Simulation summary

Task: estimate the optB88-vdW//rev-vdW-DF2 result for Ti(N(CH3)2)4 adsorbed on Si-terminated TiSi(210) (axes b < c < a) (remark: the same calculation in rev-vdW-DF2 missed its lab check on binding energies; some starts fell apart, so it may be short-lived).
Answer: Gibbs adsorption energy within the harmonic approximation at 200 °C and 10 Pa -0.25 eV, Gibbs adsorption energy within the harmonic approximation at 300 °C and 10 Pa 0.11 eV and Gibbs adsorption energy within the harmonic approximation at 400 °C and 10 Pa 0.47 eV

Q: What does r2SCAN meta-GGA give for an interstitial carbon atom in beta-Si3N4 [P6_3/m, No. 176] (charge +1, C1 symmetry, local vibrational mode: the 2nd highest of 2, mostly of atoms other than the defect's C, in a phonon gap) (remark: its lab check passed, but had no case like this; may lie within the host's longitudinal optical band)?
A: The vibrational frequency in the harmonic approximation is 753 cm-1.

Q: What does harmonic transition-state theory on RPBE//rev-vdW-DF2 give for the reaction HCl* → Cl* + H* on Si-terminated IrSi(011) (axes b < a < c)?
A: The log10 k_f(200 °C) in s⁻¹ is 10.5, the log10 k_f(300 °C) in s⁻¹ is 10.8, the log10 k_f(400 °C) in s⁻¹ is 11.0, the 300 °C reverse rate constant per site at unit coverages, log10(k/s⁻¹) is 0.3 and the base-10 logarithm of the reactive sticking coefficient at 300 °C is -3.6.

Task: estimate the LAK on r²SCAN geometries result for the metal with the most spin at an O vacancy (charge +1) in indium zinc oxide (amorphous, 1 In per 5 Zn) (remark: not checked against measurements; a learned potential made the glass; the isotropic part lacks core polarization; such forms are almost never the stable ones; most sites may ionize in a larger cell).
Answer: isotropic ⁶⁷Zn hyperfine coupling (highest of 6 sites where that is Zn) 337 MHz and scatter (1σ) of the isotropic ⁶⁷Zn hyperfine coupling (over 6 sites where that is Zn) 96 MHz

Task: estimate the r2SCAN meta-GGA result for an In atom (bonded to 5 O; 3.64 Å from the defect) at an O vacancy holding one H (charge +1; as H on metal; the missing O was bonded to 3 In; nearest metals In at 1.9 Å, In at 2.1 Å, In at 2.1 Å, Zn at 3.2 Å and Zn at 3.4 Å) in a-InGaZnO4 (low density, 4.75 g/cc) (remark: such values missed their lab check, which had only other elements; a learned potential made the glass).
Answer: ¹¹⁵In quadrupole coupling C_Q (eQV_zz/h) 387 MHz and EFG asymmetry parameter η 0.49

Q: What does r2SCAN meta-GGA give for wurtzite AlN alloyed with Ca and Ti at 12.5% and 12.5% of the cation sites, respectively (cell and ions relaxed to zero stress, single Al36Ca6Ti6N48 SQS cell)?
A: The stiffened longitudinal acoustic velocity along c is 9.41 km/s.

Q: What does r²SCAN+rVV10 give for (2,4-dimethylpentadienyl)(ethylcyclopentadienyl)ruthenium adsorbed on a full inhibitor layer of butanethiol (bound by BuSH → C4H9S* + ½ H2; 5.7 per nm²), less one molecule per cell, on bare Ru(0001) (1.57 nm² cell)?
A: The shortest H···H distance between the molecule and an inhibitor is 2.13 Å, the precursor Ru height above the top non-hydrogen atom of the undisturbed layer is 2.4 Å and the sum of the Bader net atomic charges over the adsorbed molecule is 0.01 e.

Q: What does r²SCAN ΔSCF on r²SCAN+rVV10 geometries give for a C atom (bonded to H, 2 C and Ru; C-C 1.43 to 1.52 Å, C-Ru 2.16 Å; one of 2 alike) of gaseous (benzene)(1,3-cyclohexadiene)ruthenium (Ru(C6H6)(chd)) (molecule in vacuo) (remark: its lab check passed, but lacked some of these elements)?
A: The binding energy E_b of the carbon 1s level with respect to the vacuum level on a scale anchored to one measured peak is 289.13 eV, the ΔE_B(C 1s) relative to C bound to 4 H in CH4(g) is -1.71 eV, the initial-state contribution to the C 1s core-level shift relative to C bonded to 4 H in gas-phase CH4 is 0.24 eV and the screening term in ΔE_B(C 1s) relative to C bound to 4 H in CH4(g) is -1.95 eV.

Task: estimate the r²SCAN+rVV10 result for monoclinic (P21/c) ZrO2 with Be on 9.38% of the cation sites and compensating vacancies on 4.69% of the O sites (stress-free, one quasi-random Zr29Be3O61 cell).
Answer: mean Z* of Be 2.03 e, mean Z* of Zr 5.19 e and mean Z* of O -2.57 e

Q: What does B3LYP-D4/C-PCM with no outer waters give for [Cu(C4H4O4)(H2O)5] (solvent: water) (octahedral, doublet, ligand bound by 1 carboxyl O; ligand, in any protonation state: succinate)?
A: The Cu–O(carboxyl) bond length is 1.958 Å, the min. Cu–water bond length is 2.035 Å and the d_max(Cu–OH2) is 2.369 Å.

Task: estimate the r²SCAN+rVV10 result for tetragonal (P42/nmc) HfO2 with Sc on 6.25% of the cation sites and compensating vacancies on 1.56% of the O sites (clamped to the polar phase's (111) plane at 0% biaxial strain, in its own lowest orientation, one quasi-random Hf30Sc2O63 cell) (remark: not checked against measurements; the tetragonal cell is distorted, and is tetragonal only on average).
Answer: orientationally averaged ε_∞ 4.70

Q: What does PBE0-D3(BJ)//ωB97X-D3(BJ) give for the gas-phase ion-pair formation e⁻ + WSF2 → WF2⁺ + S⁻ + e⁻ (remark: not checked against measurements)?
A: The thermodynamic threshold energy at 0 K is 11.71 eV.

Task: estimate the ωB97M-V//ωB97X-D3(BJ) result for the reaction HfF(NH2)(g) + e⁻ → HfF⁺(g) + NH2⁻(g) + e⁻ (remark: not checked against measurements; the spin-orbit correction may lower a closed shell slightly too much; spin-contaminated).
Answer: thermodynamic threshold energy at 0 K 10.86 eV

Q: What does HISS give for O_i defect in amorphous In-Ga-Zn oxide, cation ratio In:Ga:Zn = 10:1:1 (where, in charge state 0, a peroxide bond joins an O lying 2.28 and 2.28 Å from two In atoms to an O lying 1.92 Å from Ga and 2.23 and 2.60 Å from two In atoms) (remark: a learned potential made the glass; not checked against measurements, and a related check on crystals missed; one site in one model; includes a lasting rearrangement of the glass)?
A: The transition level (0/2−) below E_c is 1.06 eV and the transition level (0/2−) above E_v is 1.88 eV.

Task: estimate the HSE06 on r²SCAN geometries result for a Zn atom (bonded to 3 O; 3.93 Å from the defect) at interstitial H (charge +1; as a hydroxyl; nearest metals Zn at 2.5 Å, Zn at 2.5 Å, Zn at 2.6 Å, Zn at 2.6 Å and Zn at 2.6 Å) in indium zinc oxide (amorphous, 1 In per 3 Zn) (remark: such values missed their lab check; a learned potential made the glass; includes a lasting rearrangement of the glass).
Answer: C_Q (e²qQ/h) of ⁶⁷Zn 48.3 MHz

Task: estimate the HSE06 on r²SCAN+rVV10 geometries result for a free-standing (0001) film of 4 cation layers cut from wurtzite (P63mc) ZnO (bare, faces named by its polarization as cut) (remark: not checked against measurements; the film left that phase as it relaxed, and what it became depends on the search; the k-mesh can miss a band edge).
Answer: ionization energy at the positive polar face 6.09 eV, E_vac − E_VBM at the negative polar surface 6.10 eV, χ (P⁺ surface) 3.08 eV, EA of the negatively polarized surface 3.08 eV and computed electronic band gap (counting any surface states) 3.01 eV

Q: What does ωB97M-V//ωB97X-D3(BJ) give for dissociative electron attachment to gas-phase MoH2F2 yielding MoHF2⁻ + H (remark: not checked against measurements; a ground state's spin is unsure)?
A: The thermodynamic threshold energy at 0 K is 1.25 eV.

Q: What does harmonic transition-state theory on r²SCAN+rVV10//rev-vdW-DF2 give for the reaction OOH* → O2* + H* on Rh(111) (remark: the same calculation in rev-vdW-DF2 missed its lab check on barriers; the barrier may be far too high, as the path may not begin at the reactant's lowest pose; only an estimate, as no saddle converged; the slab's lower magnetic state isn't used)?
A: The 300 °C reverse rate constant per site at unit coverages, log10(k/s⁻¹) is 5.9.

Task: estimate the ωB97M-V/SMD//B3LYP-D4 result for NbO(OH)2–ONbO(OH)2 + H3O⁺(aq) (Nb–O acid hydrolysis, Nb2O5 cluster model) (reactants plus 3 explicit H2O, etchant conc. 1 M, hydrolysis route) (remark: this method missed its lab check; rough, as its top isn't a saddle; the metal has fewer neighbors than in many solids, so may react far more easily than its film; the metal may hold too few waters; ωB97M-V's barriers on metals are below measured ones; forms with a further bridge, which can be much lower, were left out).
Answer: gas-phase electronic contribution to the activation free energy at 25 °C 73.6 kJ mol⁻¹, solvation contribution to the Gibbs free energy of activation (implicit solvent, 25 °C) -20.8 kJ mol⁻¹, zero-point correction to the Gibbs free energy barrier at 25 °C -2.5 kJ mol⁻¹, thermal enthalpy contribution to ΔG‡ at 25 °C -3.3 kJ mol⁻¹ and entropy correction (-TΔS) to the Gibbs activation energy at 25 °C 6.4 kJ mol⁻¹

Task: estimate the r2SCAN meta-GGA result for a silicon monovacancy in α-quartz SiO2 [P3_221, No. 154] (N↑ − N↓ equivalent to 1 μB at q = -3 and 0 μB at q = -4, higher-lying local minimum at q = -4) (remark: an unsure charge correction; such values missed their lab check).
Answer: Franck–Condon relaxation energy in charge state -3 after a vertical transition from charge state -4 0.90 eV and Franck–Condon relaxation energy in charge state -4 after a vertical transition from charge state -3 1.59 eV

Q: What does r²SCAN+rVV10 on r²SCAN geometries give for lithium interstitial in amorphous TiO2 (Fermi energy at midgap) (remark: not checked against measurements; a learned potential made the glass)?
A: The stable charge state q is 1 e.

Q: What does scalar-relativistic r²SCAN give for a pair of neutral Br and Hf atoms in vacuum (lowest electronic state obtained, classical binary collision, repulsive part of the potential only, bromine on hafnium at rest, incident energy in the lab frame) (remark: not checked against measurements)?
A: The cross-section for nuclear stopping at an energy of 145 eV is 304 eV Å², the cross-section for nuclear stopping at an energy of 434 eV is 577 eV Å², the cross-section for nuclear stopping at an energy of 1448 eV is 1070 eV Å² and the cross-section for nuclear stopping at an energy of 4343 eV is 1800 eV Å².

Task: estimate the LAK on r²SCAN geometries result for an O atom (bonded to 1 In, 1 Ga and 2 Zn; to 1 In, 1 Ga and 1 Zn without the defect; 2.77 Å from the defect) at an O vacancy holding two H (charge +2; as one H on metal and a hydroxyl; the missing O was bonded to 1 In and 3 Zn; nearest metals Zn at 1.9 Å, Zn at 2.0 Å, Zn at 2.4 Å, In at 2.6 Å and Ga at 3.1 Å) in a-InGaZnO (In:Ga:Zn = 1:1:4) (remark: such values missed their lab check; a learned potential made the glass).
Answer: ¹⁷O quadrupole coupling constant (C_Q) -2.62 MHz

Q: What does r2SCAN meta-GGA give for a silver atom occupying a germanium lattice site in rutile GeO2 (global-minimum configuration found for each charge state) (remark: not checked against measurements)?
A: The V_rel (q = +1, E_F = VBM) is 5.7 Å3, the V_rel (q = +1, E_F = CBM) is 13.9 Å3, the strain derivative of the defect formation energy, dE_f/dε, for biaxial tension in the (001) plane, q = +1, E_F at the VBM is -69 meV/% and the slope of defect formation energy vs. tensile strain, uniaxial stress along [100], charge +1, Fermi level at the valence band edge is -18 meV/%.

Q: What does binary-encounter-Bethe (BEB) theory on Hartree-Fock orbitals with an ωB97M-V threshold give for gaseous GaH2(OH2) (name: aquadihydridogallium) (remark: not checked against measurements)?
A: The total electron ionization cross section at 8 eV is 0.208 Å², the total electron ionization cross section at 10 eV is 0.632 Å², the total electron ionization cross section at 12 eV is 1.12 Å², the total electron ionization cross section at 15 eV is 1.97 Å², the total electron ionization cross section at 20 eV is 3.27 Å² and the total electron ionization cross section at 30 eV is 5.02 Å².

Task: estimate the HISS result for V_N near the Al2O3/GaN(0001) interface (4.1 Å deep in GaN from interface 1, the Ga-polar (0001) face of GaN in contact with Al2O3, 4-fold Ga coordinated) (remark: one site in one model; the same calculation in HSE06 missed its lab check).
Answer: energy of the +3/+1 transition level relative to the valence-band edge of GaN 0.90 eV, energy of the +1/0 transition level relative to the valence-band edge of GaN 3.49 eV and energy of the 0/-1 transition level relative to the valence-band edge of GaN 3.54 eV

Task: estimate the r²SCAN+rVV10+SOC result for Ni_Se defect in a free-standing 1T-PtSe2 monolayer (remark: an unsure charge correction; such values missed their lab check).
Answer: double acceptor level (−/2−) above E_v 2.13 eV, double acceptor level (−/2−) below E_c -0.74 eV and vacuum-referenced (-1/-2) charge transition level -3.62 eV

Task: estimate the ωB97M-V/SMD//B3LYP-D4 result for the first intermediate in the aqueous cleavage of the Al-O bond of Al(OH)2(H2O)-OSi(OH)3 (a cluster model of a silicate of Al) by H2O2 (keeping its O-O bond) (3 further explicit waters, etchant at 1 mol/L, a path on which the metal first binds the new group; at this point: with the bond whole and a new group other than water on the metal).
Answer: Al-O WBO (bond to leaving group) 0.55, intrinsic atomic orbital partial charge on the central aluminum atom 1.49 e and leaving-oxygen IAO charge -1.07 e

Task: estimate the r²SCAN+rVV10 result for the ligand transfer F* + SiCl2(CH3)2 → Cl* + SiFCl(CH3)2, which hands Cl to a top In atom (originally bonded to 3 O and 3 F) on fluorinated (111)-oriented slab of bixbyite In2O3 with 3.4 × 10¹⁴ fluorine atoms per cm² (surface unit cell of 1.78 nm²).
Answer: ΔZPE of activation from the adsorbed state 0.01 eV, zero-point vibrational energy correction to the TS energy, with separated reactants as the zero of energy 0.03 eV, zero-point correction to the adsorption energy before reaction 0.02 eV and reaction ZPE change, ΔZPE_rxn (separated products minus separated reactants) 0.01 eV

Task: estimate the transition-state theory on r²SCAN+rVV10 result for the reaction GeH4(g) → GeH3* + H* (dissociative adsorption) at the two atoms of one dimer (bare Si and bare Si) on clean Si(001)-2×1 having a lone phosphorus atom in the subsurface position just under the site (surface cell area 2.36 nm²) (remark: this method missed its lab check on barriers).
Answer: log rate (base 10, s⁻¹ per free site) with the gas at 1 Torr as the initial state, at 400 °C 3.1, log rate (base 10, s⁻¹ per free site) with the gas at 1 Torr as the initial state, at 600 °C 3.1, log rate (base 10, s⁻¹ per free site) with the gas at 1 Torr as the initial state, at 800 °C 3.1, log rate (base 10, s⁻¹ per free site) with the gas at 1 Torr as the initial state, at 1000 °C 3.2, log10 of the rate constant in s⁻¹ from the adsorbed state at 400 °C 10.0 and log10 of the rate constant in s⁻¹ from the adsorbed state at 600 °C 10.5

Task: estimate the transition-state theory on r²SCAN+rVV10 result for the reaction Si-O + H2O → Si-OH + H-O of one molecule with one Si-O bond in SiOCN glass (H atomic fraction 11%, model stoichiometry Si40O40N18C10H14) (one site picked for a low-lying TS, d(Si–O) = 1.68 Å, ∠Si–O–Si = 133°, attacked Si bound to 2 O + 2 C, leaving O to 2 Si) (remark: not checked against measurements; the glass is a bond-switching model; may be several orders of magnitude too high; the attacked bond doesn't fully break; no tunnelling or back reaction).
Answer: log10 of the rate constant in s⁻¹ from the pre-reaction complex at 25 °C 3.1 and log10 of the reaction rate per bond in s⁻¹ at 25 °C, in equilibrium with the gas at 1 bar -1.2

Q: What does r²SCAN+rVV10 give for the reaction O-AlMe(OiPr)* → O-AlHMe* + Me2C=O (β-hydride elimination; following O-H* + AlMe2(OiPr) → O-AlMe(OiPr)* + CH4; the grafted Al is bonded to one O and one OH of the surface) on hydroxylated α-Al2O3(0001), with 15.3 bridging OH per nm² (1.37 nm² cell)?
A: The Al-H bond length of the newly formed bond in the product is 1.64 Å.